DFT results

## (2×1)-reconstructed Si(100) surface with each dimer atom capped by a single H, band of the Si-H stretch of SiH bonded to three Si (3 modes per cell) at the reacting site after the step Si-H* + SiCl4 → Si-SiCl3* + HCl, 1.2 nm² per periodic cell
r2SCAN+rVV10 results
remark: not checked against measurements; this method's intensities are noisy on Si and Ge, and weak ones by twofold or more; the product may have lower forms
IR intensity per cell from the dynamic dipole normal to the surface: 28 km/mol

## amorphous SiO2 slab bearing 4.1 OH per square nanometer of surface, band of the O-H stretch of OH bonded to Si (2 modes per cell) at the reacting site before the step O-H* + Si(nPr)Cl3 → O-Si(nPr)Cl2* + HCl, 1.5 nm² per periodic cell
r2SCAN+rVV10 results
remark: not checked against measurements; one small patch, and a learned potential made the glass
IR intensity per cell from the dynamic dipole normal to the surface: 65 km/mol